* orthorhombic YbMgPd (No. 62): r2SCAN bare intraband plasma frequency ħω_p 3.52 eV, smallest principal Drude plasma energy ħω_p 3.07 eV, lowest plasmon energy 7.51 eV, −Re(ε)/Im(ε) at a wavelength of 633 nm 0.74, solar-weighted absorptance of an optically thick sample 32 %, light transmittance τv of a 10 nm layer 31 %